## gaseous GaBr3(NCMe), NCMe: acetonitrile
PBE0-D3(BJ) results
Ga-Br bond distance, center to ligand: 2.289 angstrom
Ga-N bond distance, center to ligand: 2.071 angstrom
intrinsic atomic orbital charge on the central Ga: 0.60 e
net atomic charge of the central gallium atom by Bader partitioning: 1.52 e

## gaseous GaBr2I⁻, doublet, anion of: dibromoiodogallium
ωB97X-D3(BJ) results
Ga–Br distance (center to ligand): 2.401 angstrom
r(Ga-I): 2.599 angstrom
Br-Ga-Br bond angle: 107 degrees
angle Br-Ga-I: 108 degrees

## gaseous GaBr3(AsH3)
PBE0-D3(BJ) results
Ga-Br bond distance, center to ligand: 2.291 angstrom
Ga-As bond distance, center to ligand: 2.591 angstrom
intrinsic atomic orbital charge on the central Ga: 0.47 e
net atomic charge of the central gallium atom by Bader partitioning: 1.38 e

## gaseous GaBrI, name: bromoiodogallium
ωB97X-D3(BJ) results
r(Ga-Br): 2.301 angstrom
r(Ga-I): 2.489 angstrom
angle Br-Ga-I: 119 degrees